Calculated properties

Task: estimate the r2SCAN meta-GGA result for rhombohedral Cu₂LaSi (R3̄m).
Answer: lowest optical phonon at the zone centre (negative if imaginary) 107.5 cm⁻¹

Task: estimate the r2SCAN meta-GGA result for trigonal Al₂ScN₃ (P3m1).
Answer: lowest optical phonon at the zone centre (negative if imaginary) 123.1 cm⁻¹, mean lattice thermal conductivity at 300 K 93.95 W/(m K), lattice thermal conductivity across the c axis at 300 K 116.6 W/(m K), lattice thermal conductivity along the c axis at 300 K 48.58 W/(m K) and mean lattice thermal conductivity at 300 K with a single isotope of each element 94.03 W/(m K)

Q: What does r2SCAN meta-GGA give for trigonal AlIn₂AsSb₂ (P3m1) (+2% biaxial strain parallel to (0001), zero out-of-plane strain)?
A: The lowest optical phonon at the zone centre (negative if imaginary) is 26.39 cm⁻¹.

Q: What does r2SCAN meta-GGA give for orthorhombic Au₈WHf (Cmmm)?
A: The lowest optical phonon at the zone centre (negative if imaginary) is 46.83 cm⁻¹.

Task: estimate the DFT (PBEsol) result for monoclinic KRbSb₂S₄ (C2) (+1.6% biaxial strain parallel to (001), zero out-of-plane strain).
Answer: lowest optical phonon at the zone centre (negative if imaginary) 43.08 cm⁻¹

Task: estimate the EAM (force field) result for tetragonal Cu₄Ni (I4/m) ((001)-plane biaxial strain: -2.4%).
Answer: lowest optical phonon at the zone centre (negative if imaginary) 163.6 cm⁻¹

Task: estimate the PET-MAD-S 1.6 (machine-learned potential) result for hexagonal Zn₄AuZr (P6/mmm) ((112̄0)-plane biaxial strain: +1.6%).
Answer: lowest optical phonon at the zone centre (negative if imaginary) 66.97 cm⁻¹

Task: estimate the PBE0 result for rhombohedral Zn₃Mg₂SSe₄ (R3m).
Answer: lowest optical phonon at the zone centre (negative if imaginary) 37.51 cm⁻¹